First-principles data

half-Heusler MgNiSb by r2SCAN meta-GGA → compression modulus 93 GPa
AgCdF3 [R3c, #161] by r2SCAN meta-GGA → compression modulus 63 GPa